Calculated properties

A copper dopant on a zinc site in ZnTi3N in Cmcm (x_Cu = 25%) was studied in DFT-HSE06, where its density of states within about 0.4 eV of the Fermi energy equals 0.468 states/eV per atom.

Within HISS+SOC, the (10-10) surface of Ba3Se2Po in P-3m1 (16.4 Å film) is found to have an ionization potential of 4.28 eV.